{"compound": "Zn at the (21-31) twin boundary in hcp Ru", "system": "substituting on the most compressed Ru site, one solute atom per 0.93 nm²", "method": "r²SCAN", "remark": "this method missed its lab check", "segregation energy from a substitutional site in bulk Ru (negative if bound) [eV]": -0.33}